{"compound": "Sr", "system": "(10-10)-oriented slab, about 11 Å thick, with Ba for the outermost Sr", "method": "DFT-PBEsol", "mean distance to the closest neighbouring atom [Å]": 4.137, "vertical distance between the top and bottom atoms [Å]": 8.816, "shortest interatomic distance between a substituted site and the remainder of the film [Å]": 4.250}
{"compound": "monoclinic Ga6TeSe5", "space_group": "No. 8", "method": "r²SCAN+D3(BJ)", "mh* (harmonic average over directions) [m0]": 0.307}